Computed values

HfO2 (monoclinic, P21/c), clamped to the polar phase's (001) plane at -3% biaxial strain, in its own lowest orientation by r2SCAN+rVV10 → Born effective charge Z* of Hf (average) 5.16 e, Born effective charge Z* of O (average) -2.58 e
tetragonal Hf0.5Zr0.5O2 (P42/nmc), clamped to the polar phase's (001) plane at -2% biaxial strain, in its own lowest orientation, one quasi-random Hf16Zr16O64 cell by r2SCAN+rVV10 → Born effective charge Z* of Hf (average) 5.32 e, Born effective charge Z* of Zr (average) 5.40 e, Born effective charge Z* of O (average) -2.68 e